Calculated properties

Crystal, Space group, Case, Theory, Remark, Result
Al4NPAs2, P-4m2, -, r²SCAN, without LO-TO splitting, top optical phonon 528 cm-1
LiNbO₂, P6₃/mmc, "+2% biaxial strain parallel to (101̄0), zero out-of-plane strain", HSE06, -, lowest optical phonon at the zone centre (negative if imaginary) 56.70 cm⁻¹
RbKNaAs, F-43m, -, HSE06, -, volume 30.4 Å³/atom
CuCNSe, R3m, in the unit cell of CuCNS, LAK, -, calculated band gap 1.93 eV